First-principles data

Compound; Symmetry; Case; Functional; Remark; Result; experiment
rock-salt NbC; -; -; r²SCAN; -; "lattice constant a 4.481 Å; density 7.745 g/cm^3; average distance from each atom to its closest neighbor 2.241 Å; shortest interatomic distance 2.241 Å"; a = 4.461 Å (γ, fcc (rock-salt)), density = 7.85 g/cm³ (face-centred cubic, theoretical density)
fcc Rh; -; (111) face, 4.4 Å film; PET-OMAD-S (machine-learned potential); -; surface energy γ 2.1 J m⁻²; -
Sn7ZnO8; Pmm2; -; r²SCAN+D3(BJ); -; "lattice constant a 3.815 Å; b 7.561 Å; cell length c 9.519 Å"; -
3R-MoS2; R3m; sheet, 2 layers; LDA; -; calculated band-gap energy 1.1 eV; -
Mg2GeSiN4; Pc; neutral Mg vacancy (site 1 of 2), 32-atom cell; LDA; -; "net spin magnetization integrated over the cell 2 Bohr magnetons; maximum site-projected spin moment 0.453 Bohr magnetons"; -
ordered Al0.75In0.25As; P-43m; -; PBE; -; "isotropic shear modulus μ (Hill approximation) 35.44 GPa; modulus of elasticity (Hill average) 89.39 GPa; mixing energy relative to InAs and AlAs in the F-43m structure 12.49 meV/atom; ν_VRH 0.261; theoretical Vickers hardness (Hv, empirical model) 5.352 GPa; vL (polycrystal) 5.150 km/s"; -
cubic Laves phase Be2Cu; -; -; revPBE; -; DOS within ~0.4 eV of EF 0.189 states/eV per atom; -
MoSSe; P-3m1; substitutional Re on the Mo site, under -3% of biaxial strain in the (0001) plane (on the ordered crystal's own axes), 1 in 8; PBE+D3(BJ); -; "lattice constant a 3.115 Å; cell length c 12.52 Å; mean dopant–neighbour distance over the 6 closest atoms 2.449 Å; per-atom volume change ΔV/V0 -0.364 %"; -
CoPdSi2; P21/m; (010) face, 6.6 Å film; PBE; -; DOS within ~0.2 eV of EF 0.586 states/eV per atom; -
SrAl4; I4/mmm; (100) face, 13.2 Å film; r²SCAN+D4; doubtful: it includes the strain energy of another functional's geometry; surface energy γ 0.9 J m⁻²; -
ordered InP0.75Sb0.25; P-43m; -; PBEsol; -; formation energy per atom -0.1 eV atom⁻¹; -
In4P3As; I212121; -; PBE; -; calculated band-gap energy 0.2 eV; -